First-principles data

Task: estimate the r²SCAN result for triclinic ordered In0.5Ga0.5Te0.5S2.5 (P1).
Answer: formation energy -0.44 eV/atom

Task: estimate the BEEF-vdW result for rhombohedral CdTiBr6 (R-3).
Answer: formation energy -1.16 eV/atom